Sr2AgAuO4 [C2/m, #12] by r²SCAN+D3(BJ) → calculated largest gap near EF 1.709 eV, calculated electronic gap between occupied and empty levels 1.709 eV
ZrTi5C6 [P-3m1], V substituting for Ti (site 1 of 3), 20% V by DFT-LDA → electronic density of states near the Fermi level (within about 0.4 eV) 0.253 states/eV per atom
Ba2Pt6GaAs [R-3m], (11-20) surface, 6.7 Å film by DFT (PBEsol) (remark: doubtful: the average over energy may be far from the value at the Fermi level itself, and can even change the other way) → electronic density of states near the Fermi level (within about 0.2 eV) 0.556 states/eV per atom
LaPdSi [I4_1md, #109], (110) slab, 12.0 Å thick film by DFT-LDA → calculated Eg 0.0 eV
beta-MoB, substitutional Au on the Mo site (Au_Mo), 7.14% Au-doped by r2SCAN meta-GGA → electronic density of states near the Fermi level (within about 0.4 eV) 0.408 states/eV per atom
Sc2Rh4ZnGa [P4/mmm, #123], neutral Rh-on-Ga antisite defect (Rh_Ga), 32 atoms per supercell, pure elements as reference by DFT (PBEsol) → defect formation energy 3.0 eV
YCuSe2 [P21/c], Zr substituting for Y, 1 in 8 by r2SCAN meta-GGA → calculated largest gap near EF 0.866 eV, calculated electronic gap between occupied and empty levels 0.128 eV
stannite Cu2CdSnTe4, substitutional Sb on the Cu site (Sb_Cu), 1 out of 8 by r2SCAN meta-GGA → cell parameter a 6.356 Å, lattice parameter c 12.56 Å, mean dopant–neighbour distance over the 4 closest atoms 2.989 Å, relative variation of the volume per atom 4.870 %
ScVSb [Pnma] by r2SCAN meta-GGA → mean atomic volume 19 Å^3/atom
Mn3Cr4Fe3CoSi5 [R3m, #160] by DFT (PBEsol) (remark: doubtful) → electronic density of states near the Fermi level (within about 0.4 eV) 0.762 states/eV per atom, spin polarisation in the vicinity of the Fermi level 55.13 %, largest atomic spin magnetic moment 2.346 Bohr magnetons, energy of mixing ΔE_mix (reference states: Mn3Cr5Fe3Si5 and Mn3Fe3Co5Si5, both in space group R3m) -9.715 meV atom⁻¹
TiTa2W2Mo4 [C2/m, #12] by PET-MAD-S 1.6 (machine-learned potential) → bulk modulus K 183 GPa
Mo3InS3 [P6_3/m, #176], neutral native In interstitial (In_i), 28-atom host supercell by EV93 (remark: doubtful) → total spin moment per cell 0.005 Bohr magnetons, largest atomic spin magnetic moment 0.000 Bohr magnetons